Calculations on Ba2NiWO6 (space group Fm-3m) with vdW-DF-cx yield an energy of formation of -2.46 eV/atom.
Calculations on V$_2$Ba$_2$Te$_2$O$_{11}$ (space group P2$_1$/m) with PBE+D3 yield an energy of formation of -2.20 eV/atom.